Simulation summary

Task: estimate the rev-vdW-DF2 result for ZrTi₇S₈ (zirconium titanium sulfide) [P6̄m2, hexagonal].
Answer: theoretical band gap 0.00 eV